AlNbO3 (space group Cm)
functional: r2SCAN
D_calc: 5.30 g/cm³
energy relative to competing phases: 26 meV atom⁻¹
atomisation energy per atom: 6.63 eV/atom

La5Sc (space group Cmcm)
functional: LDA
D_calc: 6.72 g/cm³
energy relative to competing phases: 25 meV atom⁻¹
density of states at the Fermi level: 1.38 per eV per atom

NaAg2SbO4 (space group P4_122)
functional: r2SCAN
D_calc: 6.50 g/cm³
energy relative to competing phases: 27 meV atom⁻¹
atomisation energy per atom: 3.74 eV/atom

CdGe15F32 (space group P1)
functional: r2SCAN+D4
D_calc: 3.95 g/cm³
energy relative to competing phases: 27 meV atom⁻¹

Sr7Pt7ScGaF48 (space group P1)
functional: r2SCAN
D_calc: 5.17 g/cm³
energy relative to competing phases: 60 meV atom⁻¹
atomisation energy per atom: 4.28 eV/atom

K2Sn2S5 (space group C2/c)
functional: r2SCAN
D_calc: 3.27 g/cm³
energy relative to competing phases: -20 meV atom⁻¹
atomisation energy per atom: 3.47 eV/atom
lab value: density 3.33 g/cm³ (monoclinic, X-ray)

B2AsPS6 (space group R3)
functional: r2SCAN+rVV10
D_calc: 2.69 g/cm³
energy relative to competing phases: 56 meV atom⁻¹
atomisation energy per atom: 4.07 eV/atom

ordered Na0.75Li0.25AlTe2 (space group P-4)
functional: r2SCAN
D_calc: 3.76 g/cm³
energy relative to competing phases: 12 meV atom⁻¹
atomisation energy per atom: 3.16 eV/atom

Ti2Mo3 (space group R-3m)
functional: r2SCAN
D_calc: 8.09 g/cm³
energy relative to competing phases: -4 meV atom⁻¹
atomisation energy per atom: 5.38 eV/atom
density of states at the Fermi level: 0.93 per eV per atom

K2CdO2 (space group Pbcn)
functional: r2SCAN
D_calc: 3.88 g/cm³
energy relative to competing phases: -22 meV atom⁻¹
atomisation energy per atom: 2.99 eV/atom

ordered Hg0.25Cd0.75Te2 (space group R-3)
functional: r2SCAN+rVV10
D_calc: 6.97 g/cm³
energy relative to competing phases: 57 meV atom⁻¹
atomisation energy per atom: 2.29 eV/atom

MgTiN2 (space group Pmc2_1)
functional: r2SCAN
D_calc: 3.64 g/cm³
energy relative to competing phases: 48 meV atom⁻¹
atomisation energy per atom: 5.51 eV/atom